Calculated properties

tetragonal ordered Sr$_{0.5}$Ca$_{0.5}$La$_{2}$InN (I4/mmm)
functional: HSE
remark: doubtful: the cell and its end members may not have kept one structure
energy of mixing ΔE$_{mix}$ (reference states: SrLa$_{2}$InN and CaLa$_{2}$InN, both in space group P4/mmm): 2.184 meV per atom